When the initial uptake of HfCl4 after the inhibitor acetylacetone (enol) (100 Pa; a full layer wherever it stays) on Pt(111) (clean) vs. a-SiO2 (4.1 OH nm⁻²) (under 10 Pa of precursor) is calculated with transition-state theory on rev-vdW-DF2//r²SCAN+rVV10 (no better than guessing on published processes) (remark: this method missed its lab check on sticking probabilities; first steps on ideal surfaces, not a film's selectivity; one patch of a glass that a learned potential made; the slab has a lower form; this approach missed its lab check on selectivity), the log10[uptake rate on Pt(111) / uptake rate on SiO2] at 150 °C is -2.8, the log10[uptake rate on Pt(111) / uptake rate on SiO2] at 250 °C is -2.7 and the log10[uptake rate on Pt(111) / uptake rate on SiO2] at 350 °C is -2.3.